First-principles data

At the ωB97M-V//ωB97X-D3(BJ) level, the NbBr5···(CH3)2NNH2 reactant complex on the gas-phase protonolysis pathway to Nb(CH3N(CH3)NH)Br4 + HBr (spin singlet) (remark: not checked against measurements) shows a H(298 K) − ΣH(free reactants, 298 K) of -105.8 kJ mol⁻¹.
According to r2SCAN+rVV10, a C atom (in a molecule with no bond to the surface; bonded to 3 C and Ir) of intact adsorbed (1,3-cyclohexadiene)(methylcyclopentadienyl)iridium on α-cristobalite SiO2(101) with 4.9 single silanols per nm² (coverage 0.61 per nm²) has a minimum C–C bond length of 1.43 Å, a longest C-C bond distance of 1.49 Å, a length of the C–Ir bond of 2.21 Å and a vertical distance above the highest heavy atom of the adsorbate-free surface of 2.5 Å.
At the rev-vdW-DF2 level, an ordered monolayer of the phosphonic acid C6H7O3P (R-PO(OH)2 → RPO3H* + ½ H2, R = phenyl) on bare WC(0001), ending in W (surface density 4.55 molecules per nm², 2 in each cell) (remark: this kind of calculation missed its lab check; such tilts were far too large) shows an average inclination of the tails to the substrate normal of 3 deg.
At the rev-vdW-DF2//r2SCAN+rVV10 level, the reaction O-H* + Hf(NMe2)4 → O-Hf(NMe2)3* + HNMe2 (first ligand exchange) on hydroxylated wurtzite ZnO(0001), with 5.6 bridging OH per nm² (1.08 nm² cell) (remark: not checked against measurements; the polar slab has an unscreened field) shows an energy of reaction from isolated reactants to isolated products, at the best site identified of -2.68 eV.
According to HSE06-D3(BJ)//r2SCAN+rVV10, the reaction Si-H* + PO(OMe)3 → Si-PO(OMe)2* + MeOH (ligand exchange on a hydrogen-ended surface) on H-saturated Si(100)-2×1 (two H per dimer, one on each Si) (in-plane supercell area of 1.18 nm²) (remark: not checked against measurements) has a reactant adsorption energy (negative if bound) of -0.58 eV, a final-state energy with the by-product desorbed, referenced to the isolated reactants of 0.12 eV, a reaction energy ΔE from non-interacting reactants to adsorbed products, desorption not included of -0.11 eV and a desorption energy of the gas-phase product of 0.23 eV.
According to r2SCAN+rVV10 + SOC, free-standing puckered GeS ML with Se at one S site (remark: depends on the cell's size; such values missed their lab check) has a (+/0) donor level above the valence band of -0.99 eV, a (+/0) donor level below the conduction band of 2.95 eV and a position of the +1/0 defect transition level relative to E_vac of -6.33 eV.
According to DD-PBE0 on HSE06 geometries, Fe on Y's site in cubic Y2O3 [Ia-3] (charge -1, spin 2, on the Y site with 6 O at a mean 2.28 Å, about Ci symmetry, nucleus: O with 1 Fe at 2.23 Å and 3 Y at 2.24 to 2.30 Å, 2.23 Å from the atom with the most spin, mean of 2 alike) has an isotropic hyperfine interaction with the oxygen-17 nucleus of -6.93 MHz, a ¹⁷O dipolar hyperfine coupling T (A∥ = a_iso + 2T) of -1.25 MHz, a CQ(¹⁷O) of -1.82 MHz and a N↑ − N↓ in the atom's Voronoi cell of 0.041 electrons.
According to r2SCAN+rVV10, a C atom (in C6H14NSi; bonded to 3 H and C; one of 4 alike) of reacted SiH3(NiPr2) (split into C6H14NSi (on Ta) and 3 × H (on Ta)) on clean (110) surface of tantalum (surface coverage 0.81 nm⁻²) (remark: other products may be lower) has a length of the C–H bond of 1.09 Å, a C-C bond distance of 1.52 Å and a vertical distance above the highest heavy atom of the adsorbate-free surface of 4.8 Å.